Calculated properties

formula & space group & case & theory & remark & result \\
\hline
hexagonal niobium mononitride & P-62m & Ta_Nb (3-fold site), 1 in 18 & HSE12s+SOC & - & density of states within about 0.4 eV of the Fermi level 0.104 states/eV per atom \\
triclinic C14N2H6SeS & P1 & - & PET-OMat-S+D3(BJ) (machine-learned potential) & - & volume 11.1 Å³/atom \\
AlB2-type TiB2 & P6/mmm & Pb substituting for Ti, 1 in 8 & BLYP & doubtful: it includes the strain energy of another functional's geometry & substitution energy 9.66 eV \\
Mg2La3Ag & P4/mmm & (101) surface, 11.0 Å film & DFT (LDA) & - & work function 3.03 eV \\
sudovikovite (platinum diselenide) & - & Pb_Pt, 1 in 9 & HSE06+D3(BJ) & - & density of states within about 0.4 eV of the Fermi level 0.042 states/eV per atom \\
monoclinic Al4Ga3P3Sb4 & Cm & neutral Va_Sb (site 1 of 4), 42-atom cell, from the pure elements & DFT (LDA) & doubtful: it includes the strain energy of another functional's geometry & defect formation energy 3.31 eV \\
HfTaC2 & P4/nmm & (110) surface, 11.3 Å film & SG4 & doubtful: it includes the strain energy of another functional's geometry & surface energy 1.87 J/m2 \\
orthorhombic CuFrO & Cmcm & (100)-oriented surface, 15.2 Å film & MS0 & doubtful: it includes the strain energy of another functional's geometry & surface energy 0.21 J/m2 \\
Ti3W2Zn & P4/mmm & (110) surface, 6.7 Å film & HSEsol & - & work function 4.75 eV \\
monoclinic Li2Na2O3SZr & Cm & - & MACE-MPA-0+D3(BJ) (machine-learned potential) & - & shear modulus (Hill average) 38.38 GPa; Young's modulus (Hill average) 93.80 GPa; highest zone-centre vibration of the computed cell 610.5 cm⁻¹; Poisson's ratio (Hill average) 0.222; longitudinal speed of sound in a polycrystal 5.747 km/s; transverse speed of sound in a polycrystal 3.435 km/s \\
orthorhombic Cd2HgTe3 & Cmc2_1 & (110)-oriented surface, 13.8 Å film & DFT-PBEsol & - & electron affinity 4.17 eV \\
Ta4AlSi & P4/mcc & neutral B interstitial, 24-atom cell, from the pure elements & MACE-MPA-0 (machine-learned potential) & - & defect formation energy 0.56 eV \\
Mg2ZrO4 & C2/m & - & AM05 & - & hole mass (harmonic mean over directions) 0.975 m_e \\
trigonal Pb2SrTe3 & P-3m1 & (11-20)-oriented surface, 9.2 Å film & HLE16 & - & electron affinity 3.48 eV \\
auricupride (AuCu3) & - & Ga_Au, 1 in 8 & DFT (r2SCAN) & - & density of states within about 0.4 eV of the Fermi level 0.294 states/eV per atom \\
tetragonal NbRu3Si2 & P4/mmm & neutral Nb_Ru (13-fold site), 24-atom cell, from the pure elements & r2SCAN-L & doubtful: it includes the strain energy of another functional's geometry & defect formation energy 1.47 eV \\